Calculated properties

[r²SCAN-D4/SMD//B3LYP-D4] H₃O⁺-assisted cleavage of the Zr–O bond by HF in water for the ZrF₃-OZr(OH)₃ cluster model of ZrO₂, with 3 extra waters treated explicitly, 1 mol L⁻¹ preassembled etchant, metal first coordinates the incoming group (remark: this method missed its lab check; the metal has fewer neighbors than in many solids, so may react far more easily than its film; the metal may hold too few waters; ωB97M-V's barriers on metals are below measured ones; forms with a further bridge, which can be much lower, were left out): Gibbs energy barrier at 25 °C (largest rise from the reactants or any minimum reached first) = 38.6 kJ/mol, log10 of the Eyring rate per bond in s⁻¹ (25 °C, 1 mol/L of preassociated etchant) = 6.0
[DD-r²SCAN] rutile SnO2 (P42/mnm), Nb on Sn's site next to a vacancy of Sn, in its lowest form at each charge (remark: not checked against measurements): lowest principal value of the elastic dipole (positive if it expands the crystal) (charge -3, Fermi level at the valence band top) = 5.2 eV, middle principal value of the elastic dipole (positive if it expands the crystal) (charge -3, Fermi level at the valence band top) = 11.0 eV, highest principal value of the elastic dipole (positive if it expands the crystal) (charge -3, Fermi level at the valence band top) = 13.2 eV
[LAK on r²SCAN geometries] non-crystalline In-Ga oxide of metal composition In:Ga = 1:2, O atom (bonded to 3 Ga; 3.19 Å from the defect) at interstitial H (charge +1; as a hydroxyl; nearest metals Ga at 2.2 Å, Ga at 2.4 Å, Ga at 2.5 Å, In at 2.9 Å and Ga at 3.3 Å) (remark: such values missed their lab check; a learned potential made the glass): quadrupole coupling C_Q of ¹⁷O = 3.81 MHz
[DD-PBE0 on HSE06 geometries] ferroelectric orthorhombic HfO₂, Ti(Hf)-Hᵢ, charge +2, spin 1/2, about C1 symmetry, nucleus: O with 1 Ti at 2.07 Å, 2 Hf at 2.16 to 2.31 Å and 1 O at 2.23 Å, with the most spin (remark: the electron may be partly the host's own): isotropic ¹⁷O hyperfine coupling a = -57.3 MHz, axial ¹⁷O hyperfine coupling b (A∥ = a + 2b) = -82.5 MHz, quadrupole coupling eQVzz/h of ¹⁷O = -7.25 MHz, net spin on the atom (in its Voronoi cell) = 0.520 electrons
[r²SCAN] ZrAl₃ (I4/mmm, no. 139), (100) cleavage, Strukturbericht D0₂₃, split between atomic layers 2.00 Å apart, each fracture surface with an outer layer of Zr and Al: rigid separation energy (at a rigid opening of 0.15 Å) = 0.092 J/m², rigid separation energy (at a rigid opening of 0.3 Å) = 0.327 J/m², rigid separation energy (at a rigid opening of 0.45 Å) = 0.653 J/m², rigid separation energy (at a rigid opening of 0.6 Å) = 1.025 J/m², rigid separation energy (at a rigid opening of 0.67 Å) = 1.205 J/m², rigid separation energy (at a rigid opening of 0.8 Å) = 1.537 J/m²
[r²SCAN on HSE06 geometries] zinc-blende GaP (F-43m), Hg on Ga's site, charge 0, spin 1/2, about Cs symmetry, nucleus: P with 4 Ga at 2.36 to 2.37 Å, 3.76 Å from the atom with the most spin, mean of 2 alike (remark: probably depends on the cell's size; sensitive to the k-mesh; the isotropic part lacks core polarization): isotropic ³¹P hyperfine coupling a = 23.7 MHz, axial ³¹P hyperfine coupling b (A∥ = a + 2b) = 15.6 MHz
[r²SCAN] CdTe, Y(Cd), charge +1, atom: Cd with 4 Te at 2.82 to 2.89 Å, 4.7 Å from the defect: Bader charge of Cd (ground state) = 0.60 e, change in the Bader charge of Cd (from the perfect crystal) = 0.00 e
[PBE0-D3(BJ)/SMD//B3LYP-D4] the aqueous cleavage of the Sn-O bond of Sn(OH)3-OGa(OH)2(H2O) (a cluster model of an oxide of In, Ga, Zn or Sn, such as IGZO or ITO) by water, 3 further explicit waters, in pure water, hydrolysis (remark: this method missed its lab check; the metal has fewer neighbors than in many solids, so may react far more easily than its film; the metal may hold too few waters; ωB97M-V's barriers on metals are below measured ones; forms with a further bridge, which can be much lower, were left out): Gibbs energy barrier at 25 °C (largest rise from the reactants or any minimum reached first) = 41.8 kJ/mol, log10 of the Eyring rate per bond in s⁻¹ (25 °C, in pure water) = 5.5
[HSE06-D3(BJ)//r²SCAN+rVV10 with a CCSD(T) cluster correction] H-covered Ge(111), reaction SnCl2(g) + H* → SnHCl2* (insertion in a surface bond) at a surface Ge atom, lateral cell area of 1.25 nm² (remark: not checked against measurements): adsorption energy before reaction (negative if bound) = -0.59 eV, reaction energy (from the separated reactants to the product) = -0.73 eV
[DD-PBE0 on HSE06 geometries] alpha-quartz SiO₂, Hf(Si)-N(O), charge +2, spin 1/2, about C1 symmetry, nucleus: O with 2 Si at 1.58 to 1.61 Å, 3.46 Å from the atom with the most spin: isotropic ¹⁷O hyperfine coupling a = -2.05 MHz, axial ¹⁷O hyperfine coupling b (A∥ = a + 2b) = -2.03 MHz, quadrupole coupling eQVzz/h of ¹⁷O = -5.32 MHz, net spin on the atom (in its Voronoi cell) = 0.009 electrons
[r²SCAN] excess Co atom in non-crystalline Al₂SiO₅, defect charge +1, energetically preferred site of each cell, arithmetic mean over cells (remark: a learned potential made the glass): Bader charge of Co = 0.81 e, net spin moment = 2 μB
[DD-RSH-CAM] normal spinel MgAl₂O₄, S(O) (remark: the host's gap may be too wide): transition level above valence band (+4/+2) = 2.62 eV, transition level below conduction band (+4/+2) = 6.62 eV, transition level above valence band (+2/0) = 2.95 eV, transition level below conduction band (+2/0) = 6.29 eV
[rev-vdW-DF2] SiH₃SiH₂ on Mo(110) in the presence of preadsorbed acac (2.3 ligands/nm²), 1.75 nm² cell, acac: acetylacetonate (remark: an adsorbed state may be short-lived; the layer has a lower arrangement that the search missed): shortest bond from adsorbate Si to surface Mo = 2.50 Å, shortest bond from adsorbate H to surface Mo = 1.85 Å, longest Si-H bond length within the adsorbate = 1.75 Å, Si-Si bond length within the adsorbate = 2.35 Å
[HSE06 ΔSCF] film of HfO₂ on SiO₂-covered Si(001), Si atom (bonded to 4 O at 1.58 to 1.85 Å; 3.1 Å from the defect's centre; 2.2 Å into the amorphous SiO2 from the Si/SiO2 interface at the channel's lower face) at an O vacancy (charge +2; 2.6 Å into the amorphous SiO2 from the SiO2/HfO2 interface nearest the channel's lower face) in a stack (remark: atoms' shifts narrowly missed their lab check; one small model of the interface; includes a wider rearrangement of the stack; atoms move off their sites; the frozen core made Si's shifts 12% too large in test molecules; includes this model's interface dipole; not converged with the cell's size): core-level Si 2p binding-energy shift (relative to the mean line inside the Si without the defect) = 4.59 eV
[r²SCAN] Cl substituting for Si at the coincidence interface of C54 TiSi2(001) with bcc Ta(110), substituting on the most compressed Si site, one solute atom per 1.18 nm², matched at 6:15 surface cells, rotated by 10.7°, Ta strained by 1.6% and 0.2%, with a the shortest axis and c the longest (remark: not checked against measurements; an idealized interface, with no sites tried inside the Ta): segregation energy from a substitutional site in bulk TiSi2 (negative if bound) = -0.30 eV
[CCSD(T)//ωB97X-D3(BJ)] gas-phase dissociation LaCl2(NEtMe) → LaCl2 + NEtMe (remark: not checked against measurements): bond dissociation energy at 0 K = 3.88 eV
[HSE06 on r²SCAN geometries] Si (Fd-3m) with S on 1.56% of the Si sites (7.7×10²⁰ cm⁻³), periodic array of neutral dopants, at the undoped r2SCAN lattice, no spin-orbit coupling (remark: not checked against measurements; its carriers are neither clearly free nor bound; the conduction band edge is ill-defined): shift on doping of the lowest level into which the conduction band edge splits = -0.307 eV, spectral weight of the lowest level into which the conduction band edge splits = 47 %, shift on doping of the second-lowest level into which the conduction band edge splits = 0.029 eV, spectral weight of the second-lowest level into which the conduction band edge splits = 26 %, shift on doping of the third-lowest level into which the conduction band edge splits = 0.280 eV, spectral weight of the third-lowest level into which the conduction band edge splits = 24 %
[HISS] interstitial O near the interfaces of Hf₀.₅Zr₀.₅O₂ on an interfacial SiO₂ layer on Si(001), 0.6 Å into the Si from interface 1, the upper (001) face of Si against SiO2, bonded to 2 Si at charge 0, bonded to 2 Si at charge -2, Fermi level at the VBM of Si, against O2 molecules (remark: one site in one model; its rebonding leaves an atom further out short of a bond; not converged with the cell's size; its depth differs with its charge; not checked against measurements): formation energy (charge -1) = -2.54 eV, formation energy (charge -2) = -1.36 eV
[r²SCAN on HSE06 geometries] hexagonal BN, B(N)-Hᵢ, at the measured lattice, charge 0, spin 1/2, about Cs symmetry, nucleus: N with 3 B at 1.45 Å, 3.26 Å from the atom with the most spin, mean of 2 alike (remark: in a test radical the isotropic part was over 25% off the all-electron value): isotropic ¹⁴N hyperfine coupling a = 2.66 MHz, axial ¹⁴N hyperfine coupling b (A∥ = a + 2b) = 0.92 MHz
[r²SCAN molecular dynamics] restructured a-Si₃N₄ with NH₂ and NH, one impact of a neutral 25 eV H atom, normal incidence (θ = 0°), target point 0.1 Å from the highest Si atom, passing 0.60 Å from H 0.7 Å above the top and 0.66 Å from N at top level, slab held at 0 K, depth below the uppermost host atom (negative values above it) (remark: one trajectory, not a mean; a learned potential made the glass): kinetic energy of the projectile (at 0.1 fs) = 25.01 eV, kinetic energy of the projectile (at 1 fs) = 25.01 eV, kinetic energy of the projectile (at 2 fs) = 24.94 eV, kinetic energy of the projectile (at 2.9 fs) = 24.32 eV, kinetic energy of the projectile (at 3.8 fs) = 21.41 eV, kinetic energy of the projectile (at 4.8 fs) = 18.95 eV
[optB86b-vdW on r²SCAN geometries] NiAl (Pm-3m), Sc migration by the vacancy mechanism, on Ni's site, paired with a vacancy of Ni, rich limits set by the pure elements or spontaneous vacancies, ignoring other compounds (remark: the same calculation in r2SCAN missed its lab check; an upper bound; diffusion in real samples may be far faster): activation energy of diffusion with equilibrium vacancies (Ni-rich) = 3.41 eV, activation energy of diffusion with equilibrium vacancies (Al-rich) = 2.34 eV
[r²SCAN+rVV10] distorted cubic TaN(100) without adsorbates, surface N atom (bonded to 4 Ta, and to Zn of the adsorbate; 0.2 Å above the adsorbate-free surface's top heavy atom) beside intact adsorbed ZnEt2, 0.65 nm⁻² coverage (remark: the thin slab distorts; the surface is metastable, as it has a lower form): shortest bond length N-Ta = 2.13 Å, longest bond length N-Ta = 2.28 Å, bond length N-Zn (to the adsorbate) = 2.07 Å
[G0W0@ωB97X-D3(BJ)//ωB97X-D3(BJ)] gaseous SnCl3(NC4H8), name: trichloro(pyrrolidino)tin: binding energy of occupied level 1 (counted from the highest, with levels of like energy grouped) = 9.3 eV
[r²SCAN+rVV10] a single Mn adatom on bare MgO(100) (remark: this method missed its lab check on barriers): hopping diffusion barrier in the easiest direction = 0.529 eV
[r²SCAN] Nb₃Al (Pm3̄n, no. 223), free-standing [111] NW (diameter 0.45 nm), modeled as a periodic Al₂Nb₆ cell of 8 atoms (remark: partly reconstructed from the ideal cut; magnetic here, unlike the bulk, perhaps spuriously; functionals differ widely on its moments; another spin state competes; another spin state is nearly tied, and may conduct very differently): largest atomic magnetic moment = 1.45 μB, lowest atomic magnetic moment (negative if opposed to the largest) = -0.55 μB, net sum of the atomic magnetic moments (per 8-atom cell) = 1.53 μB
[PBE0-D3(BJ)//ωB97X-D3(BJ)] gas-phase product complex V(N(CH₃)₂)Cl₃·Al(N(CH₃)₂)2Cl from the ligand exchange VCl₄ + Al(N(CH₃)₂)3, doublet state (remark: not checked against measurements): enthalpy at 298 K relative to the separated reactants = -251.1 kJ/mol
[transition-state theory on r²SCAN+rVV10 with PBEsol's prefactor] single Cr adatom at a close-packed step of Rh(100) (remark: this method missed its lab check on barriers; the program warned about an electronic state; functionals disagree on its spin; the slab's magnetism may be an artefact; the prefactor is assumed, and may be tenfold off): rate per path of descending the step by exchange (25 °C) = 5e-05 s⁻¹, rate per path of descending the step by exchange (100 °C) = 0.13 s⁻¹, rate per path of descending the step by exchange (250 °C) = 1000 s⁻¹, rate per path of descending the step by exchange (400 °C) = 150000 s⁻¹
[r²SCAN] polar orthorhombic (Pca21) HfO₂ with Ce on 12.5% of the cation sites, (111) thin film, in-plane biaxial strain 0%, one Hf₂₈Ce₄O₆₄ quasirandom supercell, homogeneous ferroelectric switching along the Pbcm path in which O²⁻ penetrates the cation planes (remark: the same calculation in r2SCAN+rVV10 missed its lab check; real films switch at far lower fields): intrinsic coercive field from the path's steepest slope (forward) = 17.0 MV/cm, intrinsic coercive field from the path's steepest slope (backward) = 17.0 MV/cm
[RPBE ΔSCF on r²SCAN+rVV10 geometries] bare Ni(111) surface, C atom (in C2H5Zn; bonded to 3 H and C) of the adsorbed product of the step ZnEt2 → ZnEt* + Et*, 1.20 nm⁻² coverage (remark: not checked against measurements; the product may have lower forms; the hole is probably overscreened in this small cell; a charge-transfer final state, so the main line may lie higher): core-level C 1s binding-energy shift (relative to C bonded to 3 H and C in gaseous ZnEt2, after adding the adsorbate-free surface's work function) = -1.07 eV
[harmonic transition-state theory on r²SCAN+rVV10//rev-vdW-DF2] CH₂CCHC(CH₂)OH(ads) → CH₂CCHC(CH₂)O(ads) + H(ads) on NiSi(010) (Ni/Si termination, b < a < c) (remark: the same calculation in rev-vdW-DF2 missed its lab check on barriers): log10 of the forward rate constant in s⁻¹ (200 °C) = 8.1, log10 of the forward rate constant in s⁻¹ (300 °C) = 8.8, log10 of the forward rate constant in s⁻¹ (400 °C) = 9.3, log10 of the backward rate constant in s⁻¹ (300 °C, per site at unit coverages) = 0.3, log10 of the reaction probability per collision from the gas (300 °C) = 0.0
[DD-PBE0 on HSE06 geometries] monoclinic ZrO₂, F(O)-Ti(Zr), charge 0, spin 1/2, on the O site with 3 Zr at a mean 2.09 Å, about C1 symmetry, nucleus: O with 1 Ti at 2.08 Å and 3 Zr at 2.14 to 2.24 Å, 2.08 Å from the atom with the most spin (remark: the sign means little, as η is near 1): quadrupole coupling eQVzz/h of ¹⁷O = -0.80 MHz
[DD-PBE0 on HSE06 geometries] wurtzite AlN (P63mc), Ta on Al's site, charge +1, spin 1/2, about Cs symmetry, nucleus: Al with 4 N at 1.87 to 1.89 Å, 3.22 Å from the atom with the most spin, mean of 2 alike (remark: the isotropic part lacks core polarization): isotropic ²⁷Al hyperfine coupling a = 8.26 MHz, axial ²⁷Al hyperfine coupling b (A∥ = a + 2b) = 0.94 MHz